First-principles data

Crystal & Symmetry & System & Method & Remark & Result & measured \\
\hline
monoclinic Ag$_2$In$_2$GeS$_6$ & #9 & - & HSE06 & - & calculated E$_g$ (direct) 2.07 eV; calculated band gap including spin-orbit coupling 2.06 eV & band gap = 1.96 eV (monoclinic), band gap = 2.3 eV (monoclinic) \\
rhombohedral Sc$_3$Ni$_8$Ag & #160 & - & r²SCAN, Reuss's bound at 300 K & - & bulk modulus in the Reuss approximation at T = 300 K from the r2SCAN meta-GGA 152.6 GPa & - \\
monoclinic Ba$_2$CuMn$_2$F$_{14}$ & #15 & - & r²SCAN+U & - & formation energy from the elements -3.01 eV atom⁻¹ & - \\
tetragonal ScAu$_8$(100) surface & #139 & - & r2SCAN & - & γ$_{surf}$ 0.97 J/m2 & - \\
monoclinic Al$_4$GeO$_8$ & #12 & - & r2SCAN & - & V/N 9.9 Å³ per atom & - \\
cubic NaYPd$_6$O$_8$ & #200 & - & r2SCAN & - & magnetization M 0.00 μB per atom & - \\
CaFe2O4-type BaGd$_2$O$_4$ & - & - & r2SCAN & - & magnetization M 0.00 μB per atom & - \\
tetragonal In$_2$SiTe & #122 & - & the RPA on a second structure type (on r²SCAN's orbitals) & - & RPA total energy of the α-NaFeO$_2$-type polymorph relative to this structure 166 meV atom⁻¹; abs(ΔE$_{RPA}$) relative to the alpha-NaFeO$_2$-type phase 166 meV atom⁻¹ & - \\
cubic Th$_6$Mn$_{23}$ & #225 & - & r2SCAN & - & shear modulus 52 GPa; Young modulus 125 GPa & - \\
V5Se2S6 & C2/m & - & r2SCAN & - & shear modulus 48 GPa; Young modulus 118 GPa & - \\
Mn5Ga3Ge2 & Cmcm & - & r2SCAN & the magnetic order is undecided & magnetization M 0.00 μB per atom & - \\
tetragonal BaLa$_2$Ta$_2$N$_6$(101) surface & #139 & - & r2SCAN & - & γ$_{surf}$ 1.05 J/m2 & - \\
perovskite SrBiO$_3$(111) surface & - & - & r2SCAN & perhaps lowered by a distortion & γ$_{surf}$ 0.68 J/m2 & - \\
V2IrC & P63/mmc & - & r²SCAN+DMFT at 600 K with a fixed double counting, paramagnetic & - & band gap of the paramagnetic state from DMFT 0.0 eV; ratio of the DMFT effective mass to the band mass 1.15; electronic specific heat coefficient γ per formula unit from dynamical mean-field theory 6.7 mJ/(mol K²); largest equal-time local moment ⟨m_z²⟩^(1/2) from dynamical mean-field theory (DMFT) 1.73 μ_B; maximum persistent local magnetic moment along one axis in the paramagnetic state (DMFT) 0.10 μ_B & - \\
orthorhombic Sr$_2$Si$_5$N$_8$ & #31 & - & r2SCAN & - & V/N 12.1 Å³ per atom & - \\
monoclinic antimonic oxide (Sb$_2$O$_5$) & #15 & - & AFQMC on cohesion (against r²SCAN) & - & auxiliary-field quantum Monte Carlo correction to the cohesive energy -0.04 eV atom⁻¹ & - \\
trigonal Rb$_2$LiMnH$_6$ & #164 & - & r2SCAN & - & average H$_2$ desorption energy for complete release 0.96 eV per molecule; relative mass loss Δm/m$_0$ on full H$_2$ removal 2.53 % & - \\
La2Si3O9 & P63/m & - & GW (G0W0 from HSE06) & - & calculated bandgap energy 7.60 eV & - \\
MnSnF4 & Cmc21 & - & r²SCAN+U & - & ρ 4.47 g/cc; energy relative to the most stable decomposition products 18 meV atom⁻¹ & - \\
tetragonal Pd$_5$TlAs & #123 & - & r2SCAN & - & V/N 16.5 Å³ per atom & - \\
orthorhombic Eu$_3$Pd$_3$ZnAs$_4$(103) surface & #47 & - & r2SCAN & - & γ$_{surf}$ 0.85 J/m2 & - \\
Ti4Ir3 & P-1 & - & r2SCAN & - & ρ 12.20 g/cc; energy relative to the most stable decomposition products 22 meV atom⁻¹; cohesive energy per atom 6.59 eV atom⁻¹; electronic density of states at the Fermi level N(E$_F$) 0.54 per eV per atom & - \\
scheelite-type lithium scandium tetrafluoride & - & - & r2SCAN & - & shear modulus 34 GPa; Young modulus 91 GPa & - \\
rankinite (tricalcium disilicate) & - & - & r2SCAN & - & magnetization M 0.00 μB per atom & - \\
triclinic CsSb$_2$S$_4$ & #2 & - & r2SCAN & - & incompressibility 14 GPa & - \\
α-Ti$_2$Be$_{17}$ & - & - & r2SCAN & - & magnetization M 0.00 μB per atom & - \\
monoclinic Cu$_2$CdGeTe$_3$Se(001) surface & #8 & - & r2SCAN & may be polar & γ$_{surf}$ 0.77 J/m2 & - \\
Ti2Ni3Be & P63/mmc & - & r2SCAN & - & incompressibility 181 GPa & - \\
rhombohedral Li$_2$LaZn$_2$Si$_2$ & #166 & - & r2SCAN & - & incompressibility 54 GPa & - \\
cubic SiP$_4$Se$_8$ & #216 & - & diffusion Monte Carlo on cohesion (with LDA's fixed nodes, against r²SCAN+rVV10) & - & ΔE$_{coh}$ (DMC − DFT) -0.28 eV atom⁻¹ & - \\
Th2N2Te & I4/mmm & (001) surface & r2SCAN & may be polar & γ$_{surf}$ 1.57 J/m2 & - \\
L10 NiPt & #123 & double counting: fixed, kelvin: 600 & r²SCAN+DMFT at 600 K with a fixed double counting, paramagnetic & - & band gap of the paramagnetic state from DMFT 0.0 eV & Pt0.5Ni0.5 (alloy, disordered fcc, Fm-3m): band gap = 0 eV (a metal, no gap) \\